Calculated properties

a (110) superlattice of perovskite SrTiO3 and SrHfO3 (1 and 1 cation planes in turn, stress-free, space group P21, pseudocubic axes a ≤ b) was studied in r2SCAN+rVV10 (remark: this method missed its lab check; the cell is polar, so this may be a frozen ferroelectric's response; omits the quantum motion that keeps real SrTiO3 non-polar), where its soft-mode frequency along a equals 83 cm-1, its soft-mode frequency along b equals 139 cm-1, its soft-mode frequency along c equals 136 cm-1, its soft-mode share of the ionic permittivity along a equals 0.10, its soft-mode share of the ionic permittivity along b equals 0.13 and its soft-mode share of the ionic permittivity along c equals 0.21. perovskite BaZrO3 ((001) film at +1% biaxial strain, space group Fmmm, pseudocubic axes a ≤ b) was studied in DFT-LDA (remark: the same calculation in r2SCAN+rVV10 missed its lab check; its symmetry isn't settled; r2SCAN+rVV10 missed a lab check of how strain shifts anatase's soft mode), where its soft-mode frequency along a equals 114 cm-1, its soft-mode frequency along b equals 101 cm-1, its soft-mode frequency along c equals 108 cm-1, its soft-mode share of the ionic permittivity along a equals 0.55, its soft-mode share of the ionic permittivity along b equals 0.66 and its soft-mode share of the ionic permittivity along c equals 0.53.